Calculations on HgAs2 in #33 (temperature: 600, bands: hse06, carriers: electrons, doping: 19) with AMSET without the carriers' screening of phonons (r2SCAN's bands fitted to HSE06's, with spin-orbit coupling) yield a Fröhlich scattering rate for electrons in the pristine material at 600 K of 39.2 per ps and an n-type Seebeck coefficient S (10¹⁹ cm⁻³, 600 K, AMSET) of -201 μV K⁻¹.
Calculations on the (20-21) facet of InTe (indium(II) telluride) in #194 with r2SCAN+rVV10 yield a WF of 4.50 eV.